Calculated properties

[r²SCAN+rVV10] C6H5BKN3 (P-1): electron mass (at 14° from the normal to the ab plane) = 6.6 m_e, electron mass (at 18° from [110]) = 12 m_e, electron mass (at 16° from [1−10]) = 21 m_e